- bixbyite In2O3 [#206], point defect Mo_In, charge +1, spin 1, on the In site with 6 O at a mean 2.19 Å, about C2 symmetry, nucleus: Mo with 6 O at 2.01 to 2.16 Å, part of the defect and with the most spin: PBEsol on HSE06 geometries (remark: transition-metal guests' couplings missed their lab check; the orbital term is left out, and may be large) isotropic hyperfine coupling constant a_iso of ⁹⁵Mo 44.2 MHz, molybdenum-95 axial hyperfine coupling b (A∥ = a + 2b) -7.64 MHz